Simulation summary

LAK on r2SCAN geometries run on a-InGaZnO4 (low density, 5.24 g/cc), O atom (neighbours Ga at 1.85 Å (which has 4 O), Ga at 1.90 Å (5 O), In at 2.09 Å (3 O); 3.79 Å from the defect) at an O vacancy holding one H (charge -1; as H on metal; the missing O was bonded to 2 In and 2 Zn; nearest metals In at 1.5 Å, In at 2.1 Å, Zn at 2.5 Å, Zn at 2.6 Å and Ga at 3.9 Å) (remark: such values missed their lab check; a learned potential made the glass; metals trap two of the electrons, and in HSE06 such forms are almost never as stable as charge +1) finished: ¹⁷O C_Q = 3.75 MHz, electric field gradient asymmetry parameter = 0.32